Simulation summary

r2SCAN with the gap of HSE06, with independent particles gives SrGa2Ge2O8 in P2_1/c, #14 a largest principal value of the long-wavelength refractive index n∞ of 1.67 and an E0 (Wemple-DiDomenico model) of 11.3 eV. r2SCAN+rVV10 with the gap of HSE06, with independent particles gives K2Ga3 in I4/mmm, #139 a largest principal value of the long-wavelength refractive index n∞ of 3.99 and an E0 (Wemple-DiDomenico model) of 2.3 eV.